We ran r²SCAN+rVV10 on a surface Cu atom (bonded to 9 Cu, and to Co of the adsorbate; level with the adsorbate-free surface's top heavy atom) beside intact adsorbed CoCp(CO)2 on clean (111) surface of copper (coverage 1.14 per nm²) and found that its lower end of the Cu–Cu bond-length range is 2.50 Å, its max. Cu-Cu bond distance is 2.55 Å and its bond length between surface Cu and adsorbate Co is 2.69 Å.